Computed values

We ran HSE on monoclinic Ag$_2$CdSSnTe$_3$ in Cm and found that its calculated band gap is 0.66 eV.

We ran r²SCAN on the (10$\bar{1}$0) hexagonal Au$_6$Ca$_2$Ge$_3$ surface in P$\bar{6}$2m (another cut) and found that its work function is 4.38 eV.